Computed values

[r2SCAN] amorphous oxide of Ga and Zn in the atomic ratio 1:5, Ga atom (bonded to 4 O; 3.84 Å from the defect) at interstitial H (charge -1; as a hydroxyl; nearest metals Ga at 2.4 Å, Zn at 2.4 Å, Zn at 2.8 Å, Zn at 3.0 Å and Zn at 3.1 Å) (remark: such values missed their lab check; a learned potential made the glass; metals trap two of the electrons, and in HSE06 such forms are almost never as stable as charge +1; includes a lasting rearrangement of the glass): quadrupole coupling C_Q of ⁷¹Ga = 20.5 MHz, field-gradient asymmetry η = 0.67
[HSE06 on r2SCAN geometries] extra Rh atom in organosilicate glass (SiCOH) with CH2 as a quarter of its bridges, charge 0, mean over cells' lowest sites (remark: not checked against measurements; the glass is a bond-switching model): solution energy (against a free Rh atom) = -1.49 eV
[HSE06] monoclinic HfO2 [P21/c], C(O)–La(Hf) pair, on the O site with 3 Hf neighbours at a mean 2.08 Å, net spin 1 μB at charge +2 and 2 μB at charge +1, in a metastable form at charge +2 (remark: it has rearranged away from the named sites; one charge is never the lowest (negative U); the host also self-traps holes; such energies were too low in their lab check): vertical emission energy if radiative (hole capture at charge +1) = 1.01 eV, vertical photoionization energy (hole release from charge +2) = 3.87 eV
[r2SCAN] zinc blende Zn0.67Mg0.33O with S on 8.33% of the anion sites, stress-free, one quasi-random Zn32Mg16O44S4 cell (remark: not checked against measurements): lattice constant a = 4.619 Å
[r2SCAN] In-Ga-Zn oxide (amorphous, 5:1:3 metal atomic ratio), H atom (neighbours Zn at 1.66 Å (which has 4 O), In at 2.07 Å (5 O); nearest O at 2.56 and 2.56 Å) at an O vacancy holding one H (charge -1; as H on metal; the missing O was bonded to 3 In and 1 Zn; nearest metals In at 1.6 Å, In at 2.0 Å, Zn at 2.1 Å, In at 2.7 Å and In at 3.4 Å) (remark: such values missed their lab check, which had only other elements; a learned potential made the glass; it may ionize in a larger cell; metals trap two of the electrons, and in HSE06 such forms are almost never as stable as charge +1): quadrupole coupling C_Q of ²H = 0.058 MHz, field-gradient asymmetry η = 0.13
[G0W0@ωB97X-D3(BJ)//ωB97X-D3(BJ)] gaseous RuMeCl2, name: dichloro(methyl)ruthenium (remark: not checked against measurements): binding energy of occupied level 19 (counted from the highest, with levels of like energy grouped) = 22.8 eV, binding energy of occupied level 20 (counted from the highest, with levels of like energy grouped) = 24.4 eV, binding energy of occupied level 21 (counted from the highest, with levels of like energy grouped) = 24.9 eV
[HSE06] interstitial O atom in the vicinity of the a-HfO2/a-Al2O3 interface, 0.3 Å into the amorphous Al2O3 from interface 2, bonded to 2 Al + 1 Hf at charge 0, bonded to 2 Al + 1 Hf at charge -2 (remark: one site in one model; a metastable level; this method missed its lab check): transition level above valence band of amorphous HfO2 (0/-1) = 2.54 eV, transition level below conduction band of amorphous HfO2 (0/-1) = 3.01 eV, transition level above valence band of amorphous Al2O3 (0/-1) = 2.31 eV, transition level below conduction band of amorphous Al2O3 (0/-1) = 3.13 eV
[LAK on r2SCAN geometries] In-Ga-Zn oxide (amorphous, 2:1:1 metal atomic ratio), In atom (neighbours O at 2.08, 2.10, 2.12 and 2.14 Å; nearest metal Ga at 2.99 Å; 1.84 Å from the defect) at an O vacancy with one H 3.4 Å away (charge 0; as H on metal; the missing O was bonded to 3 In and 1 Zn; the metals nearest to the vacant site are Ga at 1.7 Å, In at 1.8 Å, In at 2.3 Å, Zn at 2.9 Å and In at 3.6 Å) (remark: a learned potential made the glass; this form is never the stable one in HSE06): net s spin on the atom (in its PAW sphere) = 0.016 electrons, net p spin on the atom (in its PAW sphere) = 0.018 electrons, net d spin on the atom (in its PAW sphere) = 0.010 electrons